Computed values

tetragonal intermetallic Ti6RuRh [I4/mmm, tetragonal] by PBEsol → bulk modulus B_0 155 GPa
tetragonal YCaSeS [P4mm, tetragonal] by PBEsol → E_form -2.0 eV per atom
AgCu3Au3In [P-6m2], at 6 GPa by r2SCAN → volume per atom 15 Å3/atom
monoclinic intermetallic Pd2Cu3Au3 [P2/m, monoclinic] by r2SCAN → calculated bandgap 0.0 eV
trigonal Al3B3N4As2 [P3m1, trigonal] by PBEsol → volume per atom 11 Å3/atom
trigonal intermetallic AuPbBi [P3m1, trigonal] by MS0 → volume per atom 28 Å3/atom
Ba3Ag3AuIn2 [Cm], -1% biaxial strain in the (100) plane by r2SCAN → density of states within about 0.2 eV of the Fermi energy 0.651 states/eV per atom, energy relative to the unstrained structure 1.279 meV/atom, mean in-plane stress σ_∥ (positive = tensile) -0.588 GPa
Ta3Nb4C2N5 [R3m], at 12 GPa by PBEsol → density of states within about 0.4 eV of the Fermi energy 0.379 states/eV per atom
tetragonal Al2S2Se [I41md, tetragonal] by PBEsol → volume per atom 24 Å3/atom
rhombohedral Hf2Nb2WC5 (hafnium niobium tungsten carbide) [R3m, rhombohedral] by PBEsol → volume per atom 11 Å3/atom
hexagonal Fe6AlGe (iron aluminum germanide) [P-6m2, hexagonal], spin-restricted by optPBE-vdW → volume per atom 11 Å3/atom
trigonal Zn3MgSSe3 [P3m1, trigonal] by SG4 → stiffness matrix element C33 116.5 GPa, stiffness matrix element C44 16.75 GPa, Voigt-Reuss-Hill Poisson ratio ν_VRH 0.341, longitudinal sound velocity v_l (polycrystalline) 4.520 km s⁻¹, shear sound speed (polycrystalline) 2.218 km s⁻¹, Debye temperature from elastic constants 263.0 K
cubic perovskite TiBaO3, 4 GPa by LDA → conduction-band effective mass 0.54 m0; vs measured: TiBaO3 (P4mm): electron mass 6.5 m_e (n-type)
monoclinic Ga3AlTe3Se [Cm, monoclinic], (001) in-plane biaxial strain of +1% by PBE0 → calculated min. direct gap 1.933 eV
TaW5 [C2/m] by PBEsol → E_form -0.1 eV per atom
orthorhombic SiTe [Cmc21, orthorhombic], uniaxial strain ∥ [001]: +0.75% by HSE06 → calculated min. direct gap 0.909 eV